We ran HSE06 hybrid DFT on LiCuAg3Zn4 [Imm2] and found that its density of states within about 0.4 eV of the Fermi level is 0.231 states/eV per atom and its energy of mixing from LiAg4Zn4 and LiCu4Zn4 in the I4/mmm structure is 13.42 meV/atom.

When a neutral aluminum antisite on the yttrium site in YPdGa2Al4 [P4/mmm] (32-atom cell) is calculated with DFT (PBEsol), the density of states within about 0.4 eV of the Fermi level is 0.272 states/eV per atom.

We ran r2SCAN meta-GGA on MgYAuCu [F-43m] and found that its density of states within about 0.4 eV of the Fermi level is 0.567 states/eV per atom.

We ran r2SCAN meta-GGA on a hafnium-for-zirconium substitution (3-fold site) in ZrWN2 [P-6] (16.7% Hf) and found that its density of states within about 0.4 eV of the Fermi level is 0.158 states/eV per atom.